Relaxed structures from a DFT study of Hf on W's site at the ⟨100⟩ edge dislocation in W (Im-3m)

They can include metastable forms and reference structures, such as a clean host or a free molecule. Learned potentials proposed many of the starting structures, and made any amorphous part.

The defect in the dipole's cell (HfW587), relaxed in PBEsol with the first 382 atoms held:
588
Lattice="33.445 0 0 0.0809 31.2054 2.2307 0 0 8.9226" pbc="T T T"
W 15.821 0.064 2.232
W 12.425 0.322 2.232
W 24.232 1.835 2.231
W 20.968 1.888 2.232
W 27.504 1.912 2.231
W 30.802 2.045 2.232
W 17.658 2.068 2.232
W 0.664 2.185 2.232
W 3.999 2.333 2.232
W 14.274 2.309 2.232
W 7.396 2.539 2.232
W 10.779 2.627 2.232
W 22.636 4.068 2.231
W 25.859 4.076 2.231
W 19.402 4.161 2.232
W 29.096 4.163 2.231
W 16.137 4.323 2.232
W 32.348 4.284 2.231
W 2.171 4.414 2.232
W 12.809 4.541 2.233
W 5.481 4.56 2.232
W 8.957 4.834 2.232
W 21.084 6.326 2.231
W 24.266 6.288 2.231
W 27.449 6.329 2.231
W 17.896 6.437 2.232
W 30.641 6.422 2.231
W 0.392 6.541 2.232
W 14.69 6.59 2.232
W 3.595 6.667 2.232
W 11.393 6.681 2.233
W 6.807 6.814 2.232
W 22.718 8.534 2.231
W 25.854 8.534 2.232
W 19.59 8.608 2.232
W 28.993 8.598 2.231
W 16.487 8.743 2.232
W 32.126 8.707 2.232
W 1.792 8.837 2.232
W 13.454 8.913 2.232
W 4.85 8.987 2.232
W 7.802 9.185 2.233
W 10.563 9.183 2.232
W 21.205 10.814 2.231
W 24.3 10.77 2.231
W 27.401 10.803 2.231
W 18.135 10.932 2.232
W 30.495 10.9 2.231
W 0.12 11.032 2.232
W 15.109 11.109 2.232
W 3.159 11.185 2.232
W 12.132 11.34 2.232
W 6.156 11.366 2.233
W 9.147 11.52 2.232
W 22.769 13.034 2.231
W 25.846 13.027 2.231
W 19.71 13.134 2.232
W 28.918 13.105 2.231
W 31.969 13.237 2.232
W 16.683 13.304 2.232
W 13.679 13.516 2.232
W 21.245 15.331 2.231
W 24.306 15.262 2.231
W 27.367 15.314 2.231
W 30.408 15.446 2.232
W 18.22 15.505 2.232
W 15.21 15.702 2.232
W 22.773 17.513 2.232
W 25.827 17.508 2.231
W 28.854 17.647 2.232
W 19.751 17.691 2.232
W 16.747 17.902 2.232
W 24.283 19.686 2.232
W 27.274 19.84 2.231
W 21.297 19.866 2.232
W 18.321 20.097 2.232
W 22.867 22.024 2.232
W 25.628 22.022 2.231
W 19.975 22.294 2.232
W 16.943 22.464 2.232
W 26.622 24.393 2.232
W 22.036 24.525 2.231
W 18.74 24.617 2.232
W 24.471 26.372 2.232
W 27.949 26.646 2.232
W 20.621 26.665 2.232
W 17.293 26.883 2.232
W 22.651 28.58 2.232
W 26.033 28.667 2.232
W 19.156 28.898 2.232
W 29.43 28.874 2.232
W 15.771 29.138 2.232
W 24.314 30.817 2.231
W 21.004 30.885 2.232
W 27.634 30.936 2.232
W 17.608 31.142 2.232
W 30.98 31.095 2.232
W 14.101 0.205 4.463
W 22.601 1.844 4.462
W 25.863 1.861 4.462
W 19.317 1.969 4.462
W 29.15 1.976 4.462
W 32.454 2.115 4.462
W 15.971 2.182 4.463
W 2.324 2.257 4.463
W 5.684 2.424 4.463
W 12.457 2.529 4.462
W 9.075 2.605 4.463
W 21.022 4.102 4.462
W 24.245 4.059 4.462
W 27.475 4.113 4.462
W 17.77 4.238 4.462
W 30.719 4.221 4.462
W 0.532 4.348 4.462
W 14.488 4.428 4.463
W 3.808 4.481 4.462
W 7.179 4.674 4.463
W 10.594 4.912 4.462
W 22.674 6.297 4.462
W 25.855 6.3 4.462
W 19.489 6.374 4.462
W 29.042 6.37 4.462
W 16.29 6.512 4.463
W 32.237 6.48 4.462
W 1.988 6.603 4.462
W 5.187 6.731 4.463
W 13.061 6.655 4.463
W 8.479 6.904 4.462
W 24.284 8.525 4.462
W 21.151 8.563 4.462
W 27.423 8.559 4.462
W 30.56 8.65 4.462
W 18.032 8.67 4.462
W 0.24 8.77 4.463
W 14.951 8.826 4.463
W 3.329 8.908 4.463
W 11.968 9.009 4.462
W 6.335 9.067 4.464
W 9.197 9.36 4.463
W 22.75 10.782 4.462
W 25.85 10.777 4.462
W 28.95 10.845 4.462
W 19.666 10.865 4.462
W 16.614 11.014 4.463
W 32.033 10.962 4.462
W 1.644 11.107 4.463
W 13.614 11.212 4.463
W 4.661 11.273 4.463
W 7.637 11.475 4.463
W 10.658 11.481 4.463
W 24.307 13.019 4.462
W 21.236 13.073 4.462
W 27.384 13.057 4.462
W 18.192 13.211 4.462
W 30.446 13.166 4.462
W 0.043 13.313 4.463
W 15.179 13.408 4.463
W 12.176 13.619 4.463
W 22.773 15.28 4.462
W 25.84 15.273 4.462
W 19.729 15.409 4.462
W 28.889 15.375 4.462
W 16.715 15.603 4.463
W 24.299 17.484 4.462
W 21.254 17.587 4.462
W 27.344 17.567 4.462
W 18.251 17.799 4.463
W 22.772 19.725 4.462
W 25.793 19.731 4.462
W 28.769 19.934 4.463
W 19.815 19.994 4.463
W 16.815 20.193 4.462
W 24.233 21.846 4.462
W 27.095 22.14 4.462
W 21.462 22.197 4.463
W 18.479 22.38 4.463
W 24.951 24.303 4.463
W 28.242 24.476 4.462
W 20.368 24.551 4.462
W 17.139 24.695 4.463
W 22.834 26.295 4.463
W 26.25 26.533 4.463
W 18.942 26.778 4.462
W 24.354 28.601 4.462
W 20.972 28.678 4.463
W 27.746 28.783 4.462
W 17.459 29.025 4.463
W 22.663 30.819 4.462
W 25.969 30.86 4.463
W 19.329 31.001 4.462
W 29.31 31.017 4.463
W 15.821 0.064 6.694
W 12.425 0.322 6.694
W 24.232 1.835 6.693
W 20.968 1.888 6.693
W 27.504 1.912 6.693
W 30.802 2.045 6.693
W 17.658 2.068 6.693
W 0.664 2.185 6.693
W 3.999 2.333 6.693
W 14.274 2.309 6.694
W 7.396 2.539 6.694
W 10.779 2.627 6.694
W 22.636 4.068 6.693
W 25.859 4.076 6.693
W 19.402 4.161 6.693
W 29.096 4.163 6.693
W 16.137 4.323 6.693
W 32.348 4.284 6.693
W 2.171 4.414 6.693
W 12.809 4.541 6.694
W 5.481 4.56 6.694
W 8.957 4.834 6.694
W 21.084 6.326 6.693
W 24.266 6.288 6.693
W 27.449 6.329 6.693
W 17.896 6.437 6.693
W 30.641 6.422 6.693
W 0.392 6.541 6.693
W 14.69 6.59 6.693
W 3.595 6.667 6.693
W 11.393 6.681 6.694
W 6.807 6.814 6.693
W 22.718 8.534 6.693
W 25.854 8.534 6.693
W 19.59 8.608 6.693
W 28.993 8.598 6.693
W 16.487 8.743 6.693
W 32.126 8.707 6.693
W 1.792 8.837 6.693
W 13.454 8.913 6.693
W 4.85 8.987 6.694
W 7.802 9.185 6.694
W 10.563 9.183 6.694
W 21.205 10.814 6.693
W 24.3 10.77 6.692
W 27.401 10.803 6.693
W 18.135 10.932 6.693
W 30.495 10.9 6.693
W 0.12 11.032 6.693
W 15.109 11.109 6.693
W 3.159 11.185 6.693
W 12.132 11.34 6.693
W 6.156 11.366 6.694
W 9.147 11.52 6.694
W 22.769 13.034 6.693
W 25.846 13.027 6.693
W 19.71 13.134 6.693
W 28.918 13.105 6.693
W 31.969 13.237 6.693
W 16.683 13.304 6.693
W 13.679 13.516 6.694
W 21.245 15.331 6.693
W 24.306 15.262 6.693
W 27.367 15.314 6.692
W 30.408 15.446 6.693
W 18.22 15.505 6.693
W 15.21 15.702 6.693
W 22.773 17.513 6.693
W 25.827 17.508 6.693
W 28.854 17.647 6.693
W 19.751 17.691 6.693
W 16.747 17.902 6.693
W 24.283 19.686 6.693
W 27.274 19.84 6.693
W 21.297 19.866 6.693
W 18.321 20.097 6.693
W 22.867 22.024 6.693
W 25.628 22.022 6.692
W 19.975 22.294 6.693
W 16.943 22.464 6.693
W 26.622 24.393 6.693
W 22.036 24.525 6.692
W 18.74 24.617 6.693
W 24.471 26.372 6.693
W 27.949 26.646 6.693
W 20.621 26.665 6.693
W 17.293 26.883 6.693
W 22.651 28.58 6.693
W 26.033 28.667 6.693
W 19.156 28.898 6.693
W 29.43 28.874 6.694
W 15.771 29.138 6.694
W 24.314 30.817 6.693
W 21.004 30.885 6.693
W 27.634 30.936 6.693
W 17.608 31.142 6.693
W 30.98 31.095 6.693
W 14.101 0.205 8.925
W 22.601 1.844 8.924
W 25.863 1.861 8.924
W 19.317 1.969 8.924
W 29.15 1.976 8.924
W 32.454 2.115 8.924
W 15.971 2.182 8.924
W 2.324 2.257 8.924
W 5.684 2.424 8.925
W 12.457 2.529 8.924
W 9.075 2.605 8.925
W 21.022 4.102 8.924
W 24.245 4.059 8.924
W 27.475 4.113 8.924
W 17.77 4.238 8.924
W 30.719 4.221 8.924
W 0.532 4.348 8.924
W 14.488 4.428 8.925
W 3.808 4.481 8.924
W 7.179 4.674 8.924
W 10.594 4.912 8.924
W 22.674 6.297 8.924
W 25.855 6.3 8.924
W 19.489 6.374 8.924
W 29.042 6.37 8.923
W 16.29 6.512 8.924
W 32.237 6.48 8.924
W 1.988 6.603 8.924
W 5.187 6.731 8.925
W 13.061 6.655 8.925
W 8.479 6.904 8.924
W 24.284 8.525 8.924
W 21.151 8.563 8.924
W 27.423 8.559 8.924
W 30.56 8.65 8.924
W 18.032 8.67 8.924
W 0.24 8.77 8.924
W 14.951 8.826 8.924
W 3.329 8.908 8.924
W 11.968 9.009 8.924
W 6.335 9.067 8.925
W 9.196 9.36 8.925
W 22.75 10.782 8.924
W 25.85 10.777 8.924
W 28.95 10.845 8.924
W 19.666 10.865 8.924
W 16.614 11.014 8.925
W 32.033 10.962 8.924
W 1.644 11.107 8.925
W 13.614 11.212 8.924
W 4.661 11.273 8.925
W 7.637 11.475 8.925
W 10.658 11.481 8.925
W 24.307 13.019 8.924
W 21.236 13.073 8.924
W 27.384 13.057 8.924
W 18.192 13.211 8.924
W 30.446 13.166 8.924
W 0.043 13.313 8.925
W 15.179 13.408 8.924
W 12.176 13.619 8.925
W 22.773 15.28 8.924
W 25.84 15.273 8.924
W 19.729 15.409 8.924
W 28.889 15.375 8.924
W 16.715 15.603 8.924
W 24.299 17.484 8.923
W 21.254 17.587 8.923
W 27.344 17.567 8.923
W 18.251 17.799 8.923
W 22.772 19.725 8.923
W 25.793 19.731 8.923
W 28.769 19.934 8.923
W 19.815 19.994 8.923
W 16.815 20.193 8.923
W 24.233 21.846 8.923
W 27.095 22.14 8.923
W 21.462 22.197 8.924
W 18.479 22.38 8.923
W 24.951 24.303 8.924
W 28.242 24.476 8.923
W 20.368 24.551 8.923
W 17.139 24.695 8.923
W 22.834 26.295 8.924
W 26.25 26.533 8.923
W 18.942 26.778 8.923
W 24.354 28.601 8.923
W 20.972 28.678 8.924
W 27.746 28.783 8.923
W 17.459 29.025 8.923
W 22.663 30.819 8.923
W 25.969 30.86 8.923
W 19.329 31.001 8.923
W 29.31 31.017 8.923
W 2.449 0.113 2.232
W 5.795 0.271 2.232
W 9.116 0.39 2.233
W 1.557 13.391 2.232
W 4.576 13.557 2.233
W 7.603 13.696 2.233
W 10.658 13.692 2.232
W 33.436 15.603 2.232
W 3.021 15.759 2.234
W 6.063 15.888 2.232
W 9.125 15.943 2.234
W 12.185 15.875 2.232
W 31.871 17.813 2.232
W 1.458 17.968 2.232
W 4.51 18.092 2.229
W 13.72 18.072 2.232
W 7.584 18.171 2.229
W 10.662 18.171 2.233
W 30.269 20.021 2.232
W 33.306 20.173 2.232
W 2.929 20.302 2.228
W 15.296 20.275 2.232
W 6.027 20.395 2.23
W 9.135 20.433 2.229
W 12.227 20.392 2.233
W 28.578 22.22 2.231
W 31.633 22.37 2.232
W 1.293 22.498 2.234
W 4.414 22.606 2.202
W 13.843 22.599 2.232
W 7.598 22.673 2.202
W 10.722 22.672 2.234
W 29.832 24.541 2.232
W 33.034 24.667 2.232
W 2.781 24.787 2.228
W 15.534 24.77 2.232
W 5.982 24.884 2.229
W 9.171 24.923 2.228
W 12.349 24.881 2.233
W 31.257 26.793 2.232
W 1.08 26.924 2.232
W 14.029 27.046 2.232
W 4.333 27.052 2.229
W 7.572 27.14 2.229
W 10.796 27.14 2.233
W 32.764 29.023 2.232
W 2.626 29.163 2.234
W 5.926 29.299 2.233
W 12.463 29.319 2.232
W 9.199 29.373 2.234
W 0.781 0.038 4.463
W 4.118 0.191 4.463
W 7.461 0.348 4.463
W 10.767 0.389 4.463
W 3.068 13.474 4.463
W 6.086 13.638 4.463
W 9.131 13.721 4.463
W 31.922 15.523 4.463
W 1.505 15.681 4.463
W 4.539 15.829 4.463
W 13.701 15.796 4.463
W 7.591 15.931 4.463
W 10.658 15.924 4.463
W 30.361 17.732 4.463
W 33.386 17.893 4.462
W 2.983 18.04 4.463
W 15.238 17.995 4.462
W 6.046 18.138 4.463
W 12.194 18.133 4.463
W 9.123 18.188 4.463
W 31.782 20.099 4.463
W 1.387 20.242 4.463
W 4.46 20.328 4.463
W 13.766 20.341 4.463
W 7.598 20.397 4.463
W 10.688 20.423 4.464
W 30.099 22.299 4.462
W 33.183 22.437 4.463
W 15.399 22.537 4.463
W 2.861 22.555 4.464
Hf 6.007 22.649 4.463
W 12.285 22.643 4.463
W 9.154 22.682 4.463
W 31.437 24.605 4.463
W 1.182 24.728 4.463
W 13.944 24.834 4.463
W 4.361 24.866 4.464
W 7.599 24.938 4.464
W 10.766 24.912 4.463
W 29.62 26.726 4.463
W 32.897 26.86 4.463
W 2.711 26.986 4.463
W 15.66 26.969 4.463
W 5.955 27.102 4.463
W 9.185 27.148 4.464
W 12.408 27.106 4.463
W 31.103 28.951 4.463
W 0.972 29.094 4.463
W 4.279 29.233 4.463
W 14.114 29.238 4.463
W 7.567 29.348 4.463
W 10.831 29.366 4.463
W 32.646 31.171 4.462
W 2.449 0.112 6.693
W 5.795 0.272 6.694
W 9.116 0.39 6.694
W 1.557 13.391 6.694
W 4.576 13.557 6.694
W 7.603 13.696 6.694
W 10.658 13.692 6.694
W 33.436 15.603 6.693
W 3.021 15.759 6.693
W 6.063 15.888 6.694
W 9.125 15.943 6.693
W 12.185 15.874 6.694
W 31.871 17.813 6.693
W 1.458 17.968 6.693
W 4.51 18.092 6.698
W 13.72 18.071 6.693
W 7.584 18.17 6.698
W 10.662 18.171 6.694
W 30.269 20.021 6.693
W 33.306 20.173 6.693
W 2.929 20.301 6.698
W 15.296 20.275 6.693
W 6.028 20.395 6.697
W 9.135 20.433 6.698
W 12.227 20.392 6.693
W 28.577 22.22 6.693
W 31.633 22.37 6.694
W 1.293 22.498 6.692
W 4.414 22.606 6.724
W 13.843 22.598 6.693
W 7.597 22.673 6.725
W 10.722 22.672 6.692
W 29.832 24.541 6.693
W 33.034 24.666 6.694
W 2.781 24.787 6.699
W 15.534 24.77 6.693
W 5.981 24.884 6.698
W 9.171 24.923 6.699
W 12.349 24.881 6.694
W 31.257 26.793 6.693
W 1.08 26.924 6.694
W 14.029 27.046 6.693
W 4.333 27.052 6.698
W 7.572 27.14 6.698
W 10.796 27.14 6.694
W 32.764 29.023 6.693
W 2.626 29.163 6.692
W 5.926 29.299 6.694
W 12.463 29.319 6.694
W 9.199 29.373 6.693
W 0.781 0.038 8.923
W 4.118 0.191 8.924
W 7.461 0.347 8.925
W 10.767 0.389 8.925
W 3.068 13.474 8.924
W 6.086 13.637 8.925
W 9.131 13.722 8.925
W 31.922 15.523 8.924
W 1.505 15.681 8.924
W 4.539 15.826 8.924
W 13.701 15.797 8.924
W 7.591 15.929 8.925
W 10.657 15.925 8.924
W 30.361 17.732 8.924
W 33.385 17.893 8.924
W 2.981 18.036 8.924
W 15.238 17.995 8.924
W 6.045 18.141 8.925
W 12.195 18.133 8.924
W 9.124 18.184 8.925
W 31.784 20.099 8.924
W 1.394 20.243 8.924
W 4.478 20.348 8.924
W 13.765 20.341 8.924
W 7.579 20.418 8.924
W 10.681 20.424 8.925
W 30.1 22.299 8.924
W 33.19 22.437 8.924
W 15.398 22.537 8.924
W 2.869 22.556 8.925
W 6.006 22.646 8.925
W 12.278 22.644 8.925
W 9.145 22.682 8.925
W 31.439 24.604 8.924
W 1.191 24.727 8.924
W 4.386 24.847 8.925
W 13.942 24.834 8.924
W 7.576 24.918 8.925
W 10.758 24.911 8.925
W 29.62 26.726 8.924
W 32.896 26.859 8.924
W 2.709 26.99 8.925
W 15.661 26.969 8.924
W 5.955 27.102 8.925
W 12.409 27.105 8.924
W 9.187 27.152 8.925
W 31.104 28.951 8.924
W 0.973 29.093 8.924
W 4.278 29.236 8.924
W 14.113 29.238 8.924
W 7.568 29.351 8.925
W 10.83 29.365 8.925
W 32.646 31.171 8.924

The defect in the perfect supercell (HfW251), relaxed in PBEsol with the first 46 atoms held:
252
Lattice="22.0824 0 0 11.0412 20.0759 0 0 0 8.9226" pbc="T T T"
W 11.041 2.231 0
W 11.041 6.692 0
W 9.464 8.923 0
W 12.619 8.923 0
W 15.773 8.923 0
W 20.505 11.153 0
W 23.66 11.153 0
W 26.814 11.153 0
W 22.082 13.384 0
W 22.082 17.845 0
W 11.041 0 2.231
W 11.041 4.461 2.231
W 9.464 6.692 2.231
W 12.619 6.692 2.231
W 7.887 8.923 2.231
W 11.041 8.923 2.231
W 14.196 8.923 2.231
W 18.928 11.153 2.231
W 22.082 11.153 2.231
W 25.237 11.153 2.231
W 20.505 13.384 2.231
W 23.66 13.384 2.231
W 22.082 15.615 2.231
W 11.041 2.231 4.461
W 11.041 6.692 4.461
W 9.464 8.923 4.461
W 12.619 8.923 4.461
W 15.773 8.923 4.461
W 20.505 11.153 4.461
W 23.66 11.153 4.461
W 26.814 11.153 4.461
W 22.082 13.384 4.461
W 22.082 17.845 4.461
W 11.041 0 6.692
W 11.041 4.461 6.692
W 9.464 6.692 6.692
W 12.619 6.692 6.692
W 7.887 8.923 6.692
W 11.041 8.923 6.692
W 14.196 8.923 6.692
W 18.928 11.153 6.692
W 22.082 11.153 6.692
W 25.237 11.153 6.692
W 20.505 13.384 6.692
W 23.66 13.384 6.692
W 22.082 15.615 6.692
Hf 0 0 0
W 6.316 0 0
W 9.465 0 0
W 12.617 0 0
W 15.766 0 0
W 18.918 0 0.001
W 4.742 2.232 0
W 7.89 2.231 0
W 14.192 2.232 0
W 17.341 2.233 0
W 1.6 2.261 0
W 20.482 2.262 0
W 3.155 4.46 0
W 6.31 4.463 0
W 9.464 4.462 0
W 12.618 4.462 0
W 15.772 4.463 0
W 18.927 4.461 0
W 22.082 4.47 0
W 4.734 6.695 0
W 7.888 6.693 0
W 14.195 6.694 0
W 17.348 6.695 0
W 20.504 6.694 0
W 23.66 6.694 0
W 6.309 8.922 0
W 18.927 8.924 0
W 22.082 8.924 0
W 25.237 8.923 0
W 7.886 11.153 0
W 11.041 11.152 0
W 14.196 11.152 0
W 17.35 11.154 0
W 9.463 13.382 0
W 12.619 13.382 0
W 15.775 13.381 0
W 18.929 13.383 0
W 25.235 13.383 0
W 28.389 13.381 0
W 11.041 15.606 0
W 14.196 15.615 0
W 17.351 15.613 0
W 20.505 15.614 0
W 23.659 15.614 0
W 26.814 15.614 0
W 29.968 15.616 0
W 12.641 17.814 0
W 15.782 17.843 -0.001
W 18.931 17.844 0
W 25.233 17.845 0
W 28.381 17.844 0
W 31.523 17.815 0
W 4.742 0 2.229
W 7.89 0 2.23
W 14.191 0 2.231
W 17.34 0 2.23
W 3.161 2.234 2.235
W 6.312 2.231 2.231
W 9.465 2.231 2.231
W 12.617 2.231 2.231
W 15.77 2.232 2.231
W 18.92 2.235 2.235
W 22.082 2.238 2.235
W 4.734 4.463 2.231
W 7.888 4.462 2.231
W 14.194 4.463 2.231
W 17.348 4.463 2.231
W 20.504 4.47 2.235
W 23.661 4.47 2.235
W 6.311 6.693 2.231
W 15.772 6.693 2.231
W 18.927 6.693 2.229
W 22.082 6.696 2.231
W 25.238 6.693 2.23
W 17.35 8.924 2.231
W 20.504 8.924 2.23
W 23.66 8.924 2.23
W 26.815 8.924 2.231
W 6.309 11.152 2.231
W 9.463 11.152 2.23
W 12.619 11.152 2.23
W 15.774 11.152 2.231
W 7.885 13.383 2.229
W 11.042 13.38 2.231
W 14.197 13.383 2.229
W 17.351 13.383 2.231
W 26.813 13.383 2.231
W 9.463 15.607 2.234
W 12.62 15.606 2.234
W 15.775 15.613 2.231
W 18.929 15.614 2.231
W 25.235 15.614 2.23
W 28.389 15.613 2.231
W 11.041 17.838 2.234
W 14.202 17.842 2.234
W 17.353 17.845 2.23
W 20.506 17.845 2.231
W 23.658 17.845 2.231
W 26.811 17.845 2.23
W 29.962 17.841 2.235
W 1.599 0 2.261
W 20.483 0 2.261
W 0 0 4.461
W 3.154 0 4.462
W 6.309 0 4.462
W 9.464 0 4.461
W 12.618 0 4.462
W 15.773 0 4.461
W 18.928 0 4.461
W 1.578 2.243 4.461
W 4.734 2.232 4.461
W 7.888 2.231 4.462
W 14.194 2.232 4.461
W 17.348 2.232 4.461
W 20.504 2.242 4.461
W 3.156 4.465 4.462
W 6.311 4.462 4.462
W 9.464 4.462 4.462
W 12.618 4.462 4.461
W 15.772 4.462 4.461
W 18.926 4.465 4.462
W 22.082 4.47 4.461
W 4.733 6.694 4.461
W 7.887 6.692 4.462
W 14.195 6.692 4.462
W 17.349 6.694 4.461
W 20.504 6.697 4.461
W 23.661 6.697 4.462
W 6.31 8.922 4.461
W 18.927 8.923 4.461
W 22.082 8.925 4.461
W 25.237 8.923 4.461
W 7.886 11.153 4.461
W 11.041 11.151 4.461
W 14.197 11.153 4.461
W 17.351 11.154 4.461
W 9.463 13.379 4.461
W 12.62 13.379 4.462
W 15.774 13.382 4.461
W 18.928 13.384 4.461
W 25.236 13.383 4.461
W 28.39 13.382 4.461
W 11.041 15.606 4.461
W 14.197 15.611 4.461
W 17.352 15.614 4.461
W 20.505 15.614 4.462
W 23.659 15.614 4.461
W 26.813 15.614 4.461
W 29.967 15.611 4.461
W 12.619 17.834 4.461
W 15.775 17.844 4.461
W 18.929 17.845 4.461
W 25.235 17.845 4.461
W 28.389 17.844 4.461
W 31.545 17.833 4.461
W 1.6 0 6.662
W 4.743 0 6.693
W 7.891 0 6.692
W 14.192 0 6.692
W 17.34 0 6.694
W 20.483 0 6.662
W 3.161 2.235 6.687
W 6.313 2.231 6.692
W 9.465 2.231 6.692
W 12.617 2.231 6.692
W 15.77 2.232 6.692
W 18.921 2.234 6.688
W 22.082 2.238 6.688
W 4.734 4.463 6.692
W 7.888 4.462 6.692
W 14.194 4.462 6.692
W 17.349 4.463 6.692
W 20.503 4.47 6.689
W 23.661 4.469 6.688
W 6.31 6.693 6.692
W 15.772 6.693 6.692
W 18.926 6.693 6.694
W 22.082 6.696 6.692
W 25.238 6.693 6.693
W 17.35 8.924 6.692
W 20.504 8.924 6.692
W 23.66 8.924 6.692
W 26.815 8.924 6.692
W 6.309 11.152 6.692
W 9.463 11.152 6.692
W 12.619 11.152 6.692
W 15.774 11.152 6.692
W 7.886 13.383 6.693
W 11.041 13.38 6.692
W 14.197 13.383 6.693
W 17.351 13.383 6.692
W 26.813 13.383 6.692
W 9.463 15.606 6.688
W 12.62 15.606 6.688
W 15.775 15.613 6.692
W 18.929 15.614 6.692
W 25.236 15.614 6.692
W 28.39 15.613 6.692
W 11.041 17.838 6.688
W 14.203 17.841 6.687
W 17.354 17.844 6.692
W 20.506 17.845 6.692
W 23.658 17.845 6.692
W 26.811 17.845 6.692
W 29.963 17.842 6.688
W 3.164 0 8.922
